First-principles data

## gas-phase fragmentation of the TiS⁻ anion to Ti⁻ and atomic S
ωB97M-V//ωB97X-D3(BJ) results
remark: not checked against measurements; spin-contaminated
fragmentation energy at 0 K: 5.78 eV